ZnUO4 (#65)
functional: r2SCAN
net magnetic moment μ: 0.00 μ_B/atom

Zr3Ir3SiP2 (Pnma)
functional: r2SCAN
rigidity modulus: 115 GPa
Young's modulus: 295 GPa

Mg2InO2(BO3) ludwigite(111) surface
functional: r2SCAN+rVV10
surface energy per unit area: 1.55 J/m^2

Sr(HF2)2 (#70)
functional: r2SCAN+U, scaled to measurement
r²SCAN+U emission energy Eem of Mn²⁺: 2.39 eV

ordered Ge0.125Si0.875C (#156)
functional: DD-r2SCANH with spin-orbit coupling
computed energy band gap: 3.18 eV

Ca3Fe2Si3O12 (Ia-3d)
functional: r2SCAN+U+rVV10, with faces that a learned potential relaxed and DFT didn't
5 nm particle formation energy from slabs optimized with a machine learning potential rather than DFT: -2.816 eV atom⁻¹

Mg3In2SnTe8 (#81)
functional: r2SCAN+rVV10
rigidity modulus: 13 GPa
Young's modulus: 33 GPa

NiO (#225), ion: O, by: vacancy, directions: 1
functional: a search for hops corrected in HSE06 (with a learned potential, which alone relaxed some or all structures)
remark: here with no correction for the supercell's size
activation energy for oxygen migration by the vacancy mechanism along the most favourable path, calculated with HSE06: 2.68 eV

PbAu7TcSb7F48 (#2)
functional: HSE06
computed energy band gap: 2.60 eV

Cu2CdTiS4 (#82)
functional: r2SCAN
ΔHf: -0.85 eV atom⁻¹

Tl2ZnSiS4 (#82)
functional: HSE06
computed energy band gap: 2.77 eV

KMo4S8 (P-1)
functional: r2SCAN
volume per atom: 23.0 Å³/atom

CsCuSiS3 (C2/m)
functional: r2SCAN+rVV10
mass density: 3.32 g/cc
formation energy with respect to competing phases: 47 meV/atom
energy of cohesion: 4.08 eV atom⁻¹

Hf7WC8 (#225)
functional: r2SCAN
ΔHf: -0.95 eV atom⁻¹

Y3MgN (Pm-3m)
functional: r2SCAN+rVV10
ΔHf: -0.85 eV atom⁻¹

Ni3SiP12 (#148)
functional: r2SCAN
mass density: 3.89 g/cc
formation energy with respect to competing phases: 28 meV/atom
energy of cohesion: 3.95 eV atom⁻¹
total density of states (TDOS) at EF: 0.33 per eV per atom

TiVB2C (#166)
functional: LDA
rigidity modulus: 244 GPa
Young's modulus: 578 GPa

SrLuCuS3 (#63)
functional: r2SCAN
rigidity modulus: 24 GPa
Young's modulus: 65 GPa

ScHfSi (P4/nmm)
functional: r2SCAN
volume per atom: 20.1 Å³/atom

MgHfF6 (#225)
functional: HSEsol
computed energy band gap: 9.79 eV

SrLaInS4 (#26)
functional: r2SCAN+rVV10
volume per atom: 24.1 Å³/atom

Sr16AuTi6TaO32 (#123)
functional: r2SCAN
mass density: 5.50 g/cc
formation energy with respect to competing phases: 45 meV/atom
energy of cohesion: 5.98 eV atom⁻¹
total density of states (TDOS) at EF: 0.06 per eV per atom

A15 Mo3Os (Pm-3n)
functional: r2SCAN
net magnetic moment μ: 0.00 μ_B/atom

Hf2Ta2O9 (#46)
functional: r2SCAN
volume per atom: 10.4 Å³/atom